Within DFT (r2SCAN), a Mo interstitial in beta-SiC (remark: the spin is unsure; a lower state may be missing) is found to have a number of unpaired electrons in the +4 charge state of 0.0, a number of unpaired electrons in the +3 charge state of 1, a number of unpaired electrons in the +1 charge state of 1, a number of unpaired electrons in the 0 charge state of 0.0, a local magnetic moment on the Mo atom in charge state +3, within its PAW sphere of 0.61 Bohr magnetons and a local magnetic moment on the Mo atom in charge state +1, within its PAW sphere of 0.61 Bohr magnetons.
GaN (No. 186) (wurtzite structure, in shear on (10-10) along [0001], other stresses relaxed) was studied in DFT (r2SCAN), where its d(Ga–N) of the most stretched bond at shear strain γ = 0% equals 1.949 Å, its d(Ga–N) of the most stretched bond at shear strain γ = 1.4% equals 1.951 Å, its d(Ga–N) of the most stretched bond at shear strain γ = 3.5% equals 1.957 Å, its d(Ga–N) of the most stretched bond at shear strain γ = 7% equals 1.967 Å, its d(Ga–N) of the most stretched bond at shear strain γ = 10.5% equals 1.979 Å and its d(Ga–N) of the most stretched bond at shear strain γ = 14% equals 1.996 Å.
Within DFT (r2SCAN), the bcc Mo(110) / 3 atomic planes of N-terminated rock-salt TiN(111) / bcc W(110) junction (listed from the bottom up, matched at 10:9:10 surface cells, strained by up to 1.1%, close-packed rows parallel) (remark: an idealized interface) is found to have a lower molybdenum net Bader charge per unit area of 9.5 e/nm², a total Bader net charge of the TiN divided by cross-sectional area of -20.0 e/nm² and a σ_Bader(W, top) of 10.6 e/nm².
Within HSE06 on r²SCAN+rVV10 geometries, an isolated slab with 3 metal-atom layers built from bulk P21/c ZrO₂ in the (010) orientation (bare) (remark: not checked against measurements; it may have no barrier to the lower form; only metastable; the k-mesh can miss a band edge) is found to have an ionization energy averaged over both surfaces of 8.47 eV, an electron affinity averaged over both surfaces of 3.22 eV and a computed energy gap (counting any surface states) of 5.25 eV.
Within scalar-relativistic r²SCAN, the isolated neutral Ba–W diatomic system (lowest electronic state found, relative to the separate atoms) (remark: not checked against measurements) is found to have an interatomic potential energy U(r) at r = 0.9 Å of 498.7 eV, an interatomic potential energy U(r) at r = 1 Å of 316.1 eV and an interatomic potential energy U(r) at r = 1.1 Å of 203.1 eV.
An In atom (bonded to 6 O at 2.10 to 2.29 Å) in amorphous phase of In-Ga-Zn-O with 5:1:6 cation stoichiometry (defect-free, quenched sample 4) was studied in DFT (r2SCAN) (remark: such values missed their lab check, which had only other elements; a learned potential made the glass), where its ¹¹⁵In NMR quadrupolar coupling parameter C_Q equals 137 MHz and its asymmetry parameter η of the electric field gradient tensor equals 0.41.
Within r²SCAN ΔSCF on r²SCAN+rVV10 geometries, a surface Al atom (bonded to 3 N, and to Cl of the adsorbate; 1.8 Å below the adsorbate-free surface's top heavy atom) beside reacted AlCl3 (split into AlCl2 (on Al and F) and Cl (on Al)) on AlN(0001), with three F for every four top Al atoms (coverage 1.00 per nm²) (remark: its lab check passed, but had no case like this; the slab has an unscreened polarization field; the slab's own field lowers the top's lines by roughly 0.55 eV against the substrate's; other products may be lower) is found to have an aluminum 2p3/2 core-electron binding energy shift (ΔCEBE) from the same level in the substrate of 0.34 eV and an initial-state part of BE(Al 2p3/2) − BE(substrate Al 2p3/2) of 0.23 eV.
Within LAK on r²SCAN geometries, an In atom (bonded to 5 O at 2.04 to 2.16 Å) (the higher in coupling of 2 such) in a-InGaO (In:Ga = 1:1) (defect-free, quenched sample 4) (remark: such values missed their lab check, which had only other elements; a learned potential made the glass) is found to have a ¹¹⁵In NMR quadrupolar coupling parameter C_Q of 178 MHz.
The vacancy-H pair (V_Al–Hᵢ) in α-Al₂O₃ (No. 167) (in its lowest form at each charge) was studied in HSEsol (remark: the supercell may bias an open shell's anisotropy; not checked against measurements), where its algebraically smallest eigenvalue of Pij, the elastic dipole tensor, in the -1 charge state with EF at the valence-band edge (positive if the crystal expands) equals 2.8 eV, its intermediate principal double-force moment of the defect (elastic dipole, positive = expansive), charge -1, Fermi level at the top of the valence band equals 5.8 eV and its P1 in the -1 charge state for EF = Ev (elastic dipole principal values ordered P1 ≥ P2 ≥ P3, positive for dilatation of the crystal) equals 7.9 eV.
An O atom (neighbours Zn at 1.90 Å (which has 4 O), In at 2.04 Å (4 O), In at 2.15 Å (5 O); 2.36 Å from the defect) at an O vacancy holding one H (charge 0; as H on metal; the missing O was bonded to 2 In and 1 Zn; nearest metals In at 1.8 Å, In at 1.9 Å, Zn at 2.2 Å, Zn at 2.5 Å and In at 3.5 Å) in a-InGaZnO₄ (low density, 5.24 g/cc) was studied in LAK on r²SCAN geometries (remark: a learned potential made the glass; this form is never the stable one in HSE06), where its s-channel spin population in the atom's projector augmented-wave sphere equals 0.005 electrons and its p component of the local spin magnetization in the PAW sphere equals 0.083 electrons.
Within ωB97X-D3(BJ), gaseous CuMe⁺ (doublet, cation of: methylcopper) is found to have a ZPVE of 0.905 eV, a harmonic wavenumber of the lowest-frequency vibration of 364 cm^-1 and a highest ν_harm of 3212 cm^-1.
the gas-phase reaction MoO2Cl2(PMe3) → MoO2Cl2 + PMe3 was studied in CCSD(T)//PBE0-D3(BJ), where its bond dissociation enthalpy (BDE) at 298 K equals 101.3 kJ mol⁻¹.
Within rev-vdW-DF2, the reaction Ti(NH3)CpCl3* → Ti(HCl)(NH2)CpCl2* on N/Ti-terminated TiN(100) (remark: this method missed its lab check; probably too high; only an estimate, as no saddle converged) is found to have an energy barrier for the surface reaction from the adsorbed initial state of 2.93 eV.
Within PBEsol ΔSCF on HSE06 geometries, an O atom (bonded to 1 Al at 1.74 Å and 2 In at 2.09 to 2.14 Å; 2.3 Å into the amorphous InGaZn4O7 from the interface) in a stack of amorphous Al₂O₃/amorphous InGaZn₄O₇ heterostructure (remark: atoms' shifts narrowly missed their lab check; one small model of the interface) is found to have a ΔBE(O 1s) vs. the amorphous InGaZn₄O₇ interior mean of -0.01 eV, an O 1s binding-energy shift in the initial-state approximation, referenced to the mean line inside the amorphous InGaZn₄O₇ layer of -0.54 eV and a core-hole screening contribution to the O 1s shift with respect to the average line in the interior of the amorphous InGaZn₄O₇ of 0.53 eV.
the elementary step RuF* → Ru* + F* on Ru(0001) in the presence of 5.9 preadsorbed N* per nm² (1.02 nm² cell) was studied in rev-vdW-DF2 (remark: the layer rearranges into a higher form than its reference, and a lower one may exist), where its length of the breaking Ru-F bond in the transition state equals 2.70 Å, its ν‡ (magnitude of the imaginary frequency, fixed slab) equals 27 cm^-1, its transition-state net Bader charge of the adsorbate equals 0.06 e and its ZPE(TS) − ZPE(reactant state) equals -0.02 eV.
the reaction N2* → 2 N* on Mo(110) precovered with 10.7 F per nm² (1.12 nm² cell) was studied in harmonic transition-state theory on r²SCAN+rVV10//rev-vdW-DF2 (remark: the same calculation in rev-vdW-DF2 missed its lab check on clean surfaces' barriers; the layer rearranges into a higher form than its reference, and a lower one may exist; the layer has a lower arrangement that the search missed), where its log10(kf/s⁻¹) at 200 °C equals 4.2, its log10(kf/s⁻¹) at 300 °C equals 5.8, its log10(kf/s⁻¹) at 400 °C equals 6.9 and its 300 °C reverse rate constant per site at unit coverages, log10(k/s⁻¹) equals -11.0.